Computed values

Ag2CuFeO4 (space group P2/m) by r2SCAN+U -> net spin moment 0.00 Bohr magnetons per atom
KNa2SnF8 (space group P2/m) by r²SCAN -> net spin moment 0.00 Bohr magnetons per atom
Ag3NpCl7 (space group Cm) by r2SCAN+rVV10 -> net spin moment 0.27 Bohr magnetons per atom
Mn6Ga5Al (space group Cmmm) by r²SCAN -> net spin moment 0.00 Bohr magnetons per atom
NiCrSe4 (space group C2/m) by r2SCAN+rVV10 -> net spin moment 0.00 Bohr magnetons per atom
Sc6TeSe3 (space group P21/m) by r²SCAN -> net spin moment 0.08 Bohr magnetons per atom
Co2TaIn (space group Fm-3m) by r²SCAN -> net spin moment 0.50 Bohr magnetons per atom
Cs2NbI2Cl4 (space group I4/mmm) by r2SCAN+rVV10 -> net spin moment 0.11 Bohr magnetons per atom
PuAgSn (space group P63/mmc) by r²SCAN -> net spin moment 1.93 Bohr magnetons per atom
Ni6Co3S8 (space group Imm2) by r²SCAN -> net spin moment 0.11 Bohr magnetons per atom
PuTa4O11 (space group P6322) by r2SCAN+U -> net spin moment 0.38 Bohr magnetons per atom
SrCaIr4 (space group F-43m) by r²SCAN -> net spin moment 0.16 Bohr magnetons per atom
GdRuO4 (space group P-1) by r²SCAN -> net spin moment 0.58 Bohr magnetons per atom
Mn4(P4O13)(PO4)(P2O7) (space group P-1) by r2SCAN+U -> net spin moment 0.43 Bohr magnetons per atom
MgTi2NiIr2Al2 (space group P-4m2) by r²SCAN -> net spin moment 0.00 Bohr magnetons per atom
ZnFeP2O7 (space group P21/c) by r2SCAN+U -> net spin moment 0.00 Bohr magnetons per atom
Ce3Rh4Si4 (space group Immm) by r²SCAN -> net spin moment 0.22 Bohr magnetons per atom
ZnMnFe4O8 (space group F-43m) by r2SCAN+U -> net spin moment 1.07 Bohr magnetons per atom; vs measured: Mn0.5Zn0.5Fe2O4 (alloy, spinel, Fd-3m): saturation moment per atom = 1 μB
CrNi2Pd (space group P4/mmm) by r²SCAN -> net spin moment 0.21 Bohr magnetons per atom
Sr4Mn3O10 (space group I4/mmm) by r2SCAN+U -> net spin moment 0.00 Bohr magnetons per atom
NaPaSe2 (space group R-3m) by r2SCAN+rVV10 -> net spin moment 0.00 Bohr magnetons per atom
V8Ga (space group I4/mmm) by r²SCAN -> net spin moment 0.00 Bohr magnetons per atom
Sr2Sc2Bi2S (space group I4/mmm) by r2SCAN+rVV10 -> net spin moment 0.20 Bohr magnetons per atom
Sr2GdCu2RuO8 (space group P4/mbm) by r²SCAN -> net spin moment 0.21 Bohr magnetons per atom
Mn6AlSi (space group P4/mmm) by r²SCAN -> net spin moment 0.02 Bohr magnetons per atom
Cs3Pu2Cl7 (space group I4/mmm) by r2SCAN+rVV10 -> net spin moment 1.00 Bohr magnetons per atom
Cu2SF (space group R-3m) by r²SCAN -> net spin moment 0.00 Bohr magnetons per atom
ZrMnCoP2 (space group I-4m2) by r²SCAN -> net spin moment 0.00 Bohr magnetons per atom
RbNa7Co2O6 (space group C2/m) by r²SCAN -> net spin moment 0.00 Bohr magnetons per atom
AgV2S4 (space group P3m1) by r2SCAN+rVV10 -> net spin moment 0.00 Bohr magnetons per atom
Ta3Fe3N (space group Fd-3m) by r²SCAN -> net spin moment 1.00 Bohr magnetons per atom
V4Rh5Pt4 (space group I4/m) by r²SCAN -> net spin moment 0.19 Bohr magnetons per atom